Al1 In1 S1 Se5 Zn3 [R3, No. 146] was studied in r2SCAN meta-GGA, where its hole mass (harmonic mean over directions) equals 0.515 m_e, its highest zone-centre vibration of the computed cell equals 361.1 cm⁻¹ and its energy of mixing from Zn3InAlSe6 and Zn3InAlS6 in the R3 structure equals 5.380 meV/atom.
Within r2SCAN meta-GGA, Mg1 S4 Sr1 [I222, No. 23] is found to have a hole mass (harmonic mean over directions) of 0.823 m_e.
Within MS1, Ag2HgGeS4 [I-4] (remark: doubtful) is found to have a hole mass (harmonic mean over directions) of 0.964 m_e.
Within MS1, I4 K2 Sr1 [C2/m, No. 12] (remark: doubtful) is found to have a hole mass (harmonic mean over directions) of 2.165 m_e.
Mg2SiGeP4 [I-4] was studied in SG4, where its hole mass (harmonic mean over directions) equals 0.339 m_e, its shear modulus (Hill average) equals 29.07 GPa, its Young's modulus (Hill average) equals 76.98 GPa, its elastic constant C11 equals 117.4 GPa and its elastic constant C12 equals 54.63 GPa.
ZrTiSe2S4 [Pm] was studied in GFN1-xTB (tight binding) (remark: doubtful: it relaxed to a cell whose proportions differ from the given one's by over 8%), where its hole mass (harmonic mean over directions) equals 0.628 m_e and its highest zone-centre vibration of the computed cell equals 515.1 cm⁻¹.
Within DFT (PBEsol), AgTlTe [P4/nmm] (remark: doubtful) is found to have a hole mass (harmonic mean over directions) of 0.392 m_e.
Within MGGAC, Cd2 Mg2 S1 Se2 Te1 [Amm2, No. 38] is found to have a hole mass (harmonic mean over directions) of 0.503 m_e.
S4 Sn1 Ti1 [I-4, No. 82] was studied in DFT (PBEsol), where its hole mass (harmonic mean over directions) equals 0.782 m_e, its shear modulus (Hill average) equals 9.61 GPa, its Young's modulus (Hill average) equals 23.61 GPa, its elastic constant C11 equals 22.02 GPa and its elastic constant C12 equals 3.53 GPa.
Within r2SCAN+D4, Al1 Ca1 In1 Te4 [P4/nbm, No. 125] is found to have a hole mass (harmonic mean over directions) of 0.515 m_e and a highest zone-centre vibration of the computed cell of 330.7 cm⁻¹.
Cd1 Cs1 Li1 Te2 [I-4m2, No. 119] was studied in PBEsol+D3(BJ), where its hole mass (harmonic mean over directions) equals 0.327 m_e.
O7 P2 Te2 [C2/m, No. 12] was studied in DFT-LDA, where its hole mass (harmonic mean over directions) equals 1.624 m_e.
Al1 Li1 Pt1 Ti1 [F-43m, No. 216] was studied in HSE06 hybrid DFT (remark: doubtful), where its hole mass (harmonic mean over directions) equals 1.064 m_e.
Within DFT-LDA, CsK2Na2H5 [C2/m] is found to have a hole mass (harmonic mean over directions) of 1.381 m_e.
Within DFT (PBEsol), Cu2 S3 Si1 Te1 Zn1 [Cm, No. 8] (remark: doubtful) is found to have a hole mass (harmonic mean over directions) of 0.679 m_e.
As1 Mg2 P3 Sn2 [C2, No. 5] was studied in r2SCAN meta-GGA, where its hole mass (harmonic mean over directions) equals 0.290 m_e.